Crystal  Symmetry  System  Functional  Step in an electron's potential energy across the fault (going towards the cation face) [eV]
gallium arsenide  F-43m, #216  (111) coherent twin boundary, a rotation twin, under 2% tensile biaxial strain in the plane  PBEsol on r²SCAN geometries  0.006
boron nitride  F-43m, #216  (111) coherent twin boundary, a rotation twin, under 2% tensile biaxial strain in the plane  HSE06 on r²SCAN geometries  0.056
ZnTe  F-43m  intrinsic stacking fault on (111), under 2% tensile biaxial strain in the plane  PBEsol on r²SCAN geometries  -0.011
ZnS  F-43m  intrinsic stacking fault on (111), under 3% compressive strain along the plane's normal, counting the work against that constant stress  PBEsol on r²SCAN geometries  0.025